Calculated properties

Crystal & Symmetry & System & Method & ⟨dNN⟩ [Å] & Distance between the top and bottom atomic planes of the slab [Å] & Shortest nearest-neighbor distance [Å] \\
\hline
rhombohedral Co2Cu3Ni2 & R-3m, rhombohedral & (0001) surface plane, 14.3 Å film & DFT (r2SCAN) & 2.459 & 12.37 & 2.442 \\
orthorhombic ordered BaSn0.5Ge0.5 & Amm2, orthorhombic & (010) surface plane, 5.2 Å film & DFT (r2SCAN) & 3.062 & 4.367 & 2.821 \\